PBEsol on HSE06 geometries run on wurtzite GaN (space group P63mc, hexagonal), nickel in an interstitial position, charge +1, spin 1/2, about Cs symmetry, nucleus: Ga with 4 N at 1.90 to 2.04 Å and 1 Ni at 2.38 Å, 2.38 Å from the atom with the most spin (remark: the sign means little, as η is near 1) finished: quadrupole coupling eQVzz/h of ⁶⁹Ga = 28.4 MHz